Sc4C3 [I-43d] was studied in r2SCAN+rVV10, where its energy of formation equals -0.67 eV per atom.